Task: estimate the hybrid DFT (HSE06) result for a (100) slab of Y2AuSi2 [P4/mbm] (t_film = 10.2 Å) (remark: doubtful).
Answer: work function 3.08 eV

Task: estimate the DFT (r2SCAN) result for Hf4FeZn [P4/mmm].
Answer: Poisson's ratio (Hill average) 0.284, longitudinal speed of sound in a polycrystal 4.163 km/s, transverse speed of sound in a polycrystal 2.288 km/s and elastic Debye temperature 287.4 K

Q: What does optB88-vdW give for Cr_Ni in nickel (Ni) [Fm-3m] (on 1 of 27 sublattice sites)?
A: The density of states within about 0.4 eV of the Fermi level is 1.591 states/eV per atom, the spin polarisation near the Fermi level is -39.52 % and the largest spin moment on one atom is 1.219 μB.

Q: What does hybrid DFT (HSE06) give for a (10-10) slab of ScGaAl2O6 [P-3m1] (t_film = 5.4 Å)?
A: The ionization potential is 7.44 eV.

Q: What does HSE12 give for 1T-hafnium ditelluride [P-3m1] (remark: doubtful: the average over energy may be far from the value at the Fermi level itself, and can even change the other way)?
A: The density of states within about 0.4 eV of the Fermi level is 0.086 states/eV per atom.

Q: What does MACE-MPA-0 (machine-learned potential) give for neutral V_Cu in Pd4CuSn [C2/m] (36-atom supercell, referenced to the pure elements)?
A: The formation energy is 0.98 eV.

Q: What does PET-MAD-S 1.6 (machine-learned potential) give for WPd2 [I4/mmm]?
A: The elastic constant C44 is 101.9 GPa and the Poisson's ratio (Hill average) is 0.332.

Task: estimate the DFT-LDA result for a (010) slab of dicalcium silicate (Ca2SiO4) [C2/c] (t_film = 11.0 Å).
Answer: ionization potential 6.50 eV